| formula | space group | system | theory | remark | result |
|---|---|---|---|---|---|
| Ba2LuSbO6 | Fm-3m | - | PBEsol | - | formation energy from the elements -2.77 eV atom⁻¹ |
| KTlS3 | Cmc21 | +2.25% shear strain between [001] and [010] | r2SCAN | doubtful | ⟨ε_∞⟩ 5.896; direction-averaged n(0) 2.428 |
| cubic ordered Rb₀.₅K₀.₅Br | No. 225 | - | PBEsol | - | atomic volume 32.2 Å3/atom |
| tetragonal ordered Ta₀.₇₅Nb₀.₂₅Rh | No. 139 | - | PET-OMat-S (machine-learned potential) | - | elastic constant C44 98.93 GPa; ν (Hill average) 0.360; isotropic aggregate V_P 4.806 km s⁻¹; polycrystalline shear wave velocity 2.249 km s⁻¹; Debye temperature (elastic) 299.5 K |
| cubic CuCoZnGa | No. 216 | - | HSE06 | without LO-TO splitting | top zone-centre optical mode 204 cm-1 |
| BaCdBiF | P4/nmm | - | PBEsol0 | - | calculated direct band gap 1.472 eV |
| B20-type MnGe | - | - | r2SCAN | - | atomic volume 13.8 Å3/atom |
| tetragonal BeCuAgGeTe₄ | No. 82 | - | PBEsol | - | isotropic aggregate V_P 3.697 km s⁻¹; polycrystalline shear wave velocity 1.846 km s⁻¹; Debye temperature (elastic) 206.7 K |
| orthorhombic Li₄AgNI₂ | No. 71 | - | rev-vdW-DF2 | without LO-TO splitting | top zone-centre optical mode 595 cm-1 |
| tetragonal La₂NiP₂ | No. 139 | -1.5% (100) biaxial strain | PBEsol+DMFT | - | maximum PM-phase persistent d-shell moment 0.112 μB; largest equal-time local magnetic moment of any d shell 0.976 μB; effective mass enhancement 1.217 |
| rhombohedral ordered Mg₀.₅Zn₀.₅O | No. 160 | - | PBEsol | without LO-TO splitting | top zone-centre optical mode 542 cm-1 |
| rhombohedral La₂AlInO₆ | No. 148 | - | r²SCAN+D4 | - | calculated band gap 4.98 eV |